Computed values

formula; system; functional; remark; Bader partial charge on the reacting Cu atom in the transition-state structure [e]; Bader partial charge on the reacting Hf atom in the transition-state structure [e]; Bader partial charge on the reacting N atom in the transition-state structure [e]
bare Cu(111); "reaction HfCp(NMe2)3 → Hf(C5H5)(NMe2)2* + NMe2* (HfCp(NMe2)3 = (cyclopentadienyl)tris(dimethylamido)hafnium) at a full inhibitor layer of (dimethylamino)dimethyl(octyl)silane (bound by SiMe2(nOct)(NMe2) → SiC12H28N* + ½ H2; 1.3 per nm²), 1.48 nm² cell"; r²SCAN+rVV10; an unconfirmed saddle; 0.01; 2.30; -1.12